Calculated properties

| Crystal | Space group | Theory | Electron effective mass [m₀] |
|---|---|---|---|
| CaInLiS$_3$ | No. 12 | GAM | 1.00 |
| Al$_3$P$_2$As | No. 156 | TASK | 0.31 |